ωB97M(2)//PBE0-D3(BJ) predicts that the gas-phase reaction InMe2(OH) → InMe(OH) + Me (remark: not checked against measurements) has an enthalpy of bond dissociation at 298 K of 262.7 kJ mol⁻¹.
CCSD(T)//PBE0-D3(BJ) gives the gas-phase reaction AgCl(OH2) → AgCl + H2O (remark: not checked against measurements) an enthalpy of bond dissociation at 298 K of 75.3 kJ mol⁻¹.
ωB97M-V//PBE0-D3(BJ) gives the gas-phase reaction SbBr3 → SbBr2 + Br an enthalpy of bond dissociation at 298 K of 255.3 kJ mol⁻¹, a Gibbs energy change on reaction at 298 K and 1 bar of 214 kJ mol⁻¹, a Gibbs energy change on reaction at 500 K and 1 bar of 185 kJ mol⁻¹ and a Gibbs energy change on reaction at 700 K and 1 bar of 156 kJ mol⁻¹.
ωB97M(2)//PBE0-D3(BJ) gives the gas-phase reaction BMe2(SiMe3) → BMe2 + SiMe3 (remark: not checked against measurements) an enthalpy of bond dissociation at 298 K of 355.9 kJ mol⁻¹.
PBE0-D3(BJ) gives the gas-phase reaction Cr(PF3)4 → Cr(PF3)3 + PF3 (remark: this method missed its lab check; a ground state's spin is unsure) an enthalpy of bond dissociation at 298 K of 120.4 kJ mol⁻¹ and a ΔS of reaction at T = 298 K and p = 1 bar of 233 J/(mol K).
CCSD(T)//PBE0-D3(BJ) predicts that the gas-phase reaction Si(nBu)Cl3 → SiCl3 + nBu has an enthalpy of bond dissociation at 298 K of 384.1 kJ mol⁻¹.
ωB97M-V//PBE0-D3(BJ) predicts that the gas-phase reaction Se(OEt)2 → Se(OEt) + OEt (remark: not checked against measurements) has an enthalpy of bond dissociation at 298 K of 233.8 kJ mol⁻¹, a Gibbs energy change on reaction at 298 K and 1 bar of 176 kJ mol⁻¹, a Gibbs energy change on reaction at 500 K and 1 bar of 134 kJ mol⁻¹ and a Gibbs energy change on reaction at 700 K and 1 bar of 93 kJ mol⁻¹.
CCSD(T)//PBE0-D3(BJ) predicts that the gas-phase reaction TeHCl → TeCl + H (remark: spin-orbit coupling is treated only roughly) has an enthalpy of bond dissociation at 298 K of 256.8 kJ mol⁻¹.
CCSD(T)//PBE0-D3(BJ) predicts that the gas-phase reaction GaMe2(OtBu) → GaMe2 + OtBu (remark: not checked against measurements) has an enthalpy of bond dissociation at 298 K of 415.7 kJ mol⁻¹.
PBE0-D3(BJ) predicts that the gas-phase reaction GeH3I → GeH3 + I has an enthalpy of bond dissociation at 298 K of 275.2 kJ mol⁻¹ and a ΔS of reaction at T = 298 K and p = 1 bar of 126 J/(mol K).
r2SCAN-D4//PBE0-D3(BJ) gives the gas-phase reaction InMe2(OtBu) → InMe2 + OtBu (remark: not checked against measurements) an enthalpy of bond dissociation at 298 K of 316.8 kJ mol⁻¹.
CCSD(T)//PBE0-D3(BJ) predicts that the gas-phase reaction ReCp(CO)2(N2) → ReCp(CO)(N2) + CO (remark: not checked against measurements; a ground state's spin is unsure) has an enthalpy of bond dissociation at 298 K of 270.4 kJ mol⁻¹.
ωB97M-V//PBE0-D3(BJ) gives the gas-phase reaction Ir(Me-amd)(cod) → Ir(Me-amd) + cod (Me-amd: N,N'-dimethylacetamidinato, cod: 1,5-cyclooctadiene) (remark: not checked against measurements) an enthalpy of bond dissociation at 298 K of 466.3 kJ mol⁻¹, a Gibbs energy change on reaction at 298 K and 1 bar of 402 kJ mol⁻¹, a Gibbs energy change on reaction at 500 K and 1 bar of 357 kJ mol⁻¹ and a Gibbs energy change on reaction at 700 K and 1 bar of 312 kJ mol⁻¹.
ωB97M(2)//PBE0-D3(BJ) predicts that the gas-phase reaction GaCl3(NMe3) → GaCl3 + NMe3 (remark: this method missed its lab check) has an enthalpy of bond dissociation at 298 K of 166.1 kJ mol⁻¹.
ωB97M(2)//PBE0-D3(BJ) gives the gas-phase reaction TiF4(NHMe2) → TiF4 + HNMe2 (remark: not checked against measurements) an enthalpy of bond dissociation at 298 K of 94.7 kJ mol⁻¹.
ωB97M(2)//PBE0-D3(BJ) gives the gas-phase reaction TeHPh → TeH + Ph (remark: not checked against measurements; spin-orbit coupling is treated only roughly) an enthalpy of bond dissociation at 298 K of 271.5 kJ mol⁻¹.
PBE0-D3(BJ) predicts that the gas-phase reaction SeMe(SiMe3) → SeMe + SiMe3 has an enthalpy of bond dissociation at 298 K of 321.9 kJ mol⁻¹ and a ΔS of reaction at T = 298 K and p = 1 bar of 160 J/(mol K).
ωB97M(2)//PBE0-D3(BJ) gives the gas-phase reaction YCp2(SiH3) → YCp2 + SiH3 (remark: not checked against measurements) an enthalpy of bond dissociation at 298 K of 269.8 kJ mol⁻¹.
r2SCAN-D4//PBE0-D3(BJ) gives the gas-phase reaction InCl2(Me-amd) → InCl2 + Me-amd (Me-amd: N,N'-dimethylacetamidinato) (remark: not checked against measurements) an enthalpy of bond dissociation at 298 K of 314.9 kJ mol⁻¹.
CCSD(T)//PBE0-D3(BJ) gives the gas-phase reaction RuF6 → RuF5 + F (remark: not checked against measurements) an enthalpy of bond dissociation at 298 K of 153.3 kJ mol⁻¹.
CCSD(T)//PBE0-D3(BJ) predicts that the gas-phase reaction GeCl3I → GeCl2I + Cl has an enthalpy of bond dissociation at 298 K of 359.0 kJ mol⁻¹.
ωB97M(2)//PBE0-D3(BJ) predicts that the gas-phase reaction Fe(C4H6)(CO)3 → Fe(C4H6)(CO)2 + CO (C4H6: butadiene) (remark: this method missed its lab check; far from the other functionals; a ground state's spin is unsure) has an enthalpy of bond dissociation at 298 K of 325.1 kJ mol⁻¹.
ωB97M-V//PBE0-D3(BJ) predicts that the gas-phase reaction PbEt → Pb + Et (remark: spin-orbit coupling is treated only roughly) has an enthalpy of bond dissociation at 298 K of 121.9 kJ mol⁻¹, a Gibbs energy change on reaction at 298 K and 1 bar of 88 kJ mol⁻¹, a Gibbs energy change on reaction at 500 K and 1 bar of 65 kJ mol⁻¹ and a Gibbs energy change on reaction at 700 K and 1 bar of 42 kJ mol⁻¹.
CCSD(T)//PBE0-D3(BJ) gives the gas-phase reaction Ti(iBu)(NMe2)3 → Ti(NMe2)3 + iBu an enthalpy of bond dissociation at 298 K of 275.7 kJ mol⁻¹.
CCSD(T)//PBE0-D3(BJ) gives the gas-phase reaction SiCl3(StBu) → SiCl3 + StBu (remark: not checked against measurements) an enthalpy of bond dissociation at 298 K of 362.7 kJ mol⁻¹.
CCSD(T)//PBE0-D3(BJ) gives the gas-phase reaction Ca(OtBu)2 → Ca(OtBu) + OtBu (remark: not checked against measurements) an enthalpy of bond dissociation at 298 K of 416.1 kJ mol⁻¹.
r2SCAN-D4//PBE0-D3(BJ) gives the gas-phase reaction MoO2(OEt)2 → MoO2(OEt) + OEt (remark: not checked against measurements) an enthalpy of bond dissociation at 298 K of 400.7 kJ mol⁻¹.
CCSD(T)//PBE0-D3(BJ) gives the gas-phase reaction ZnH(SH) → ZnH + SH (remark: not checked against measurements) an enthalpy of bond dissociation at 298 K of 367.3 kJ mol⁻¹.
ωB97M-V//PBE0-D3(BJ) predicts that the gas-phase reaction InMe3(NHMe2) → InMe3 + HNMe2 (remark: this method missed its lab check) has an enthalpy of bond dissociation at 298 K of 78.3 kJ mol⁻¹, a Gibbs energy change on reaction at 298 K and 1 bar of 30 kJ mol⁻¹, a Gibbs energy change on reaction at 500 K and 1 bar of -3 kJ mol⁻¹ and a Gibbs energy change on reaction at 700 K and 1 bar of -36 kJ mol⁻¹.
CCSD(T)//PBE0-D3(BJ) predicts that the gas-phase reaction GaH3(PMe3) → GaH3 + PMe3 has an enthalpy of bond dissociation at 298 K of 97.2 kJ mol⁻¹.
CCSD(T)//PBE0-D3(BJ) predicts that the gas-phase reaction HfCl3(OCH2CF3) → HfCl3 + OCH2CF3 (remark: not checked against measurements) has an enthalpy of bond dissociation at 298 K of 526.5 kJ mol⁻¹.
ωB97M(2)//PBE0-D3(BJ) gives the gas-phase reaction SiCl3(NEt2) → SiCl2(NEt2) + Cl an enthalpy of bond dissociation at 298 K of 465.3 kJ mol⁻¹.